DFT results

1. LaB6 (lanthanum boride) (Pm-3m), 4 GPa: DFT-LDA (remark: without LO-TO splitting) highest-frequency Γ mode without LO–TO splitting 1329 cm⁻¹; vs experiment: LaB6 (Pm-3m) at ambient pressure: highest zone-centre phonon = 1262 cm⁻¹ (single crystal, A1g mode, highest of the Raman-active modes, Raman scattering)
2. LaAgO2 (lanthanum silver oxide) (R-3m): DFT (PBEsol) (remark: without LO-TO splitting) highest-frequency Γ mode without LO–TO splitting 580 cm⁻¹
3. L12 Fe3Ga, -2.4% [001] uniaxial strain: DFT (PBE) (remark: without LO-TO splitting) highest-frequency Γ mode without LO–TO splitting 293 cm⁻¹
4. Rb2CaZnF6 (rubidium calcium zinc fluoride) (P4/mmm): PET-MAD-S 1.6 (machine-learned potential) (remark: without LO-TO splitting) highest-frequency Γ mode without LO–TO splitting 490 cm⁻¹
5. NbVN2 (niobium vanadium nitride) (Pmm2), -0.8% (001) biaxial strain: r2SCAN meta-GGA (remark: without LO-TO splitting) highest-frequency Γ mode without LO–TO splitting 632 cm⁻¹
6. AuCuBr2 (P-4m2): PBE+D3(BJ) (remark: without LO-TO splitting) highest-frequency Γ mode without LO–TO splitting 158 cm⁻¹
7. MnSbO3 (R3m): MACE-MPA-0 (machine-learned potential) (remark: without LO-TO splitting) highest-frequency Γ mode without LO–TO splitting 564 cm⁻¹
8. Ge3As4 (I-43d), +1.6% (001) biaxial strain: DFT (PBEsol) (remark: without LO-TO splitting) highest-frequency Γ mode without LO–TO splitting 263 cm⁻¹